Computed values

Crystal  System  Method  Result
the first transition state in the aqueous cleavage of the Si-Ge bond of Si(GeH3)(OH)2-GeH3 (a cluster model of SiGe) by F⁻  3 further explicit waters, etchant at 1 mol/L, associative path; at this point: Si-F forms  ωB97M-V/SMD//B3LYP-D4  Wiberg bond order between the central Si and the leaving Ge 0.92; q_IAO(central Si) 1.17 e; charge of the departing Ge atom in the intrinsic atomic orbital basis 0.18 e; Wiberg index for the partially formed Si-F bond 0.17
first intermediate in the aqueous cleavage of the Si-Ge bond of Si(GeH3)(OH)2-GeH3 (a cluster model of SiGe) by water  3 further explicit waters, in pure water, associative path; at this point: adduct  ωB97M-V/SMD//B3LYP-D4  Wiberg bond order between the central Si and the leaving Ge 0.66; q_IAO(central Si) 1.31 e; charge of the departing Ge atom in the intrinsic atomic orbital basis -0.07 e